compound	symmetry	method	result
Cs3NaPb4	Cmcm, no. 63	r2SCAN meta-GGA	nearest neighbours (Pb–Pb) 3.05 Å; nearest neighbours (Na–Pb) 3.26 Å; nearest neighbours (Cs–Pb) 3.86 Å
Cs3PaU2O9	P-3m1, no. 164	r2SCAN meta-GGA	nearest neighbours (U–O) 2.19 Å; nearest neighbours (Pa–O) 2.21 Å; nearest neighbours (Cs–O) 3.11 Å
MnFe3Ga	P2_1/m, no. 11	r2SCAN meta-GGA	nearest neighbours (Fe–Fe) 2.42 Å; nearest neighbours (Fe–Ga) 2.51 Å; nearest neighbours (Mn–Ga) 2.54 Å
NbVCP	P6_3mc, no. 186	r2SCAN meta-GGA	nearest neighbours (V–C) 2.10 Å; nearest neighbours (Nb–C) 2.21 Å; nearest neighbours (V–P) 2.44 Å
Cu3Mn3O8	P43212	r2SCAN+U	nearest neighbours (Mn–O) 1.88 Å; nearest neighbours (Cu–O) 1.98 Å
V14MoRu	P4/mmm, no. 123	r2SCAN meta-GGA	nearest neighbours (V–V) 2.58 Å; nearest neighbours (V–Ru) 2.59 Å; nearest neighbours (V–Mo) 2.60 Å
Ba2Pt6GaAl	R-3m, no. 166	r2SCAN meta-GGA	nearest neighbours (Pt–Ga) 2.48 Å; nearest neighbours (Pt–Al) 2.54 Å; nearest neighbours (Ba–Pt) 3.22 Å
C3H13CaO11P	P2_1, no. 4	r2SCAN+rVV10	nearest neighbours (H–O) 0.97 Å; nearest neighbours (H–C) 1.09 Å; nearest neighbours (C–O) 1.26 Å; nearest neighbours (P–O) 1.49 Å; nearest neighbours (Ca–O) 2.26 Å